HSE06 + Boltzmann transport with a constant relaxation time predicts that Li2Tl (space group Cmcm) (r2SCAN structure, axes a < c < b) (remark: the same calculation in r2SCAN missed its lab check on Hall coefficients for a constant mean free path) has an ordinary weak-field Hall coefficient at 295 K (negative if electron-like) (field along a) of 1.58 ×10⁻¹⁰ m³/C, an ordinary weak-field Hall coefficient at 295 K (negative if electron-like) (field along b) of 0.908 ×10⁻¹⁰ m³/C, an ordinary weak-field Hall coefficient at 295 K (negative if electron-like) (field along c) of 1.13 ×10⁻¹⁰ m³/C and an ordinary weak-field Hall coefficient at 295 K (negative if electron-like) (averaged over directions) of 1.21 ×10⁻¹⁰ m³/C. r2SCAN with spin–orbit coupling + Boltzmann transport with a constant mean free path gives YMgZn (space group P-62m, hexagonal) (r2SCAN-optimized geometry) (remark: the same calculation in r2SCAN missed its lab check; so anisotropic that a polycrystal's value can lie far from the mean) an ordinary weak-field Hall coefficient at 295 K (negative if electron-like) (field along a) of 0.791 ×10⁻¹⁰ m³/C, an ordinary weak-field Hall coefficient at 295 K (negative if electron-like) (field along c) of 11.2 ×10⁻¹⁰ m³/C and an ordinary weak-field Hall coefficient at 295 K (negative if electron-like) (averaged over directions) of 4.25 ×10⁻¹⁰ m³/C. PBEsol + Boltzmann transport with a constant mean free path predicts that NbRhP (space group Pnma, orthorhombic) (after r2SCAN structural relaxation, unit cell with b < a < c) (remark: the same calculation in r2SCAN missed its lab check; a component's sign depends on the scattering that is assumed) has an ordinary weak-field Hall coefficient at 295 K (negative if electron-like) (field along a) of -0.276 ×10⁻¹⁰ m³/C, an ordinary weak-field Hall coefficient at 295 K (negative if electron-like) (field along b) of -5.52 ×10⁻¹⁰ m³/C, an ordinary weak-field Hall coefficient at 295 K (negative if electron-like) (field along c) of -2.03 ×10⁻¹⁰ m³/C and an ordinary weak-field Hall coefficient at 295 K (negative if electron-like) (averaged over directions) of -2.61 ×10⁻¹⁰ m³/C. r2SCAN + Boltzmann transport with a constant mean free path predicts that L12 LuPt3 (space group Pm-3m) (r2SCAN structure) (remark: this method missed its lab check) has an ordinary weak-field Hall coefficient at 295 K (negative if electron-like) of 3.29 ×10⁻¹⁰ m³/C. r2SCAN with spin–orbit coupling + Boltzmann transport with a constant mean free path gives LaAuBi2 (space group P4/nmm, tetragonal) (r2SCAN-optimized geometry) (remark: the same calculation in r2SCAN missed its lab check; without dispersion, so weakly bound layers or chains may lie too far apart; may not be converged; so anisotropic that a polycrystal's value can lie far from the mean) an ordinary weak-field Hall coefficient at 295 K (negative if electron-like) (field along a) of -17.6 ×10⁻¹⁰ m³/C, an ordinary weak-field Hall coefficient at 295 K (negative if electron-like) (field along c) of -12.4 ×10⁻¹⁰ m³/C and an ordinary weak-field Hall coefficient at 295 K (negative if electron-like) (averaged over directions) of -15.9 ×10⁻¹⁰ m³/C. r2SCAN with spin–orbit coupling + Boltzmann transport with a constant relaxation time gives Lu5Pt3 (space group P6_3/mcm, hexagonal) (r2SCAN-optimized geometry) (remark: the same calculation in r2SCAN missed its lab check on Hall coefficients for a constant mean free path; a component's sign depends on the scattering that is assumed) an ordinary weak-field Hall coefficient at 295 K (negative if electron-like) (field along a) of 5.99 ×10⁻¹⁰ m³/C, an ordinary weak-field Hall coefficient at 295 K (negative if electron-like) (field along c) of -3.52 ×10⁻¹⁰ m³/C and an ordinary weak-field Hall coefficient at 295 K (negative if electron-like) (averaged over directions) of 2.82 ×10⁻¹⁰ m³/C. HSE06 + Boltzmann transport with a constant mean free path predicts that SrAg2 (space group Imma) (r2SCAN structure, axes a < b < c) (remark: the same calculation in r2SCAN missed its lab check) has an ordinary weak-field Hall coefficient at 295 K (negative if electron-like) (field along a) of -5.34 ×10⁻¹⁰ m³/C, an ordinary weak-field Hall coefficient at 295 K (negative if electron-like) (field along b) of -3.00 ×10⁻¹⁰ m³/C, an ordinary weak-field Hall coefficient at 295 K (negative if electron-like) (field along c) of -2.25 ×10⁻¹⁰ m³/C and an ordinary weak-field Hall coefficient at 295 K (negative if electron-like) (averaged over directions) of -3.53 ×10⁻¹⁰ m³/C. PBEsol + Boltzmann transport with a constant relaxation time predicts that MgCu2-type SrPt2 (r2SCAN-optimized geometry) (remark: the same calculation in r2SCAN missed its lab check on Hall coefficients for a constant mean free path; the mean Hall coefficient's sign depends on the scattering that is assumed) has an ordinary weak-field Hall coefficient at 295 K (negative if electron-like) of 1.58 ×10⁻¹⁰ m³/C. LAK + Boltzmann transport with a constant mean free path gives BaPtSi3 (space group I4mm, tetragonal) (r2SCAN-optimized geometry) (remark: the same calculation in r2SCAN missed its lab check) an ordinary weak-field Hall coefficient at 295 K (negative if electron-like) (field along a) of 0.820 ×10⁻¹⁰ m³/C, an ordinary weak-field Hall coefficient at 295 K (negative if electron-like) (field along c) of 3.43 ×10⁻¹⁰ m³/C and an ordinary weak-field Hall coefficient at 295 K (negative if electron-like) (averaged over directions) of 1.69 ×10⁻¹⁰ m³/C. r2SCAN + Boltzmann transport with a constant mean free path predicts that α-NbPt3 (r2SCAN-relaxed structure, a < c < b) (remark: this method missed its lab check; so anisotropic that a polycrystal's value can lie far from the mean) has an ordinary weak-field Hall coefficient at 295 K (negative if electron-like) (field along a) of 2.12 ×10⁻¹⁰ m³/C, an ordinary weak-field Hall coefficient at 295 K (negative if electron-like) (field along b) of 5.15 ×10⁻¹⁰ m³/C, an ordinary weak-field Hall coefficient at 295 K (negative if electron-like) (field along c) of 1.82 ×10⁻¹⁰ m³/C and an ordinary weak-field Hall coefficient at 295 K (negative if electron-like) (averaged over directions) of 3.03 ×10⁻¹⁰ m³/C. LAK + Boltzmann transport with a constant mean free path gives LuAuIn (space group P-62m, hexagonal) (r2SCAN-optimized geometry) (remark: the same calculation in r2SCAN missed its lab check; so anisotropic that a polycrystal's value can lie far from the mean) an ordinary weak-field Hall coefficient at 295 K (negative if electron-like) (field along a) of 2.75 ×10⁻¹⁰ m³/C, an ordinary weak-field Hall coefficient at 295 K (negative if electron-like) (field along c) of 52.9 ×10⁻¹⁰ m³/C and an ordinary weak-field Hall coefficient at 295 K (negative if electron-like) (averaged over directions) of 19.5 ×10⁻¹⁰ m³/C. LAK + Boltzmann transport with a constant relaxation time predicts that antiperovskite La3AlN (r2SCAN-optimized geometry) (remark: the same calculation in r2SCAN missed its lab check on Hall coefficients for a constant mean free path; without dispersion, so weakly bound layers or chains may lie too far apart) has an ordinary weak-field Hall coefficient at 295 K (negative if electron-like) of -5.37 ×10⁻¹⁰ m³/C.